First-principles data

1. Zn on In's site beside a vacancy of Se in free-standing monolayer InSe: DFT-HSE06 (remark: such sites, shapes and spins missed their lab check) total spin magnetization for charge state +1 0.0 μ_B, nearest-neighbour Zn–Se distance in charge state +1 2.43 angstrom, net Bader charge of Zn in the +1 charge state 0.52 e, total spin magnetization for charge state 0 1 μ_B, nearest-neighbour Zn–Se distance in charge state 0 2.44 angstrom, net Bader charge of Zn in the 0 charge state 0.51 e
2. (101)-oriented alpha-cristobalite SiO₂ with 4.9 Q3 Si-OH surface sites per nm², band of the O-C stretch of CH3 bonded to O (mixed with the Si-O stretch of O bonded to C and Si; 3 modes per cell) at the reacting site after the step O-H* + Si(nPr)(OMe)3 → O-Si(OMe)3* + C3H8, simulation cell of 1.6 nm²: DFT-PBEsol (remark: not checked against measurements; the product may have lower forms; rough, from few k-points) infrared intensity per cell, sum of the two in-plane polarizations 690 km/mol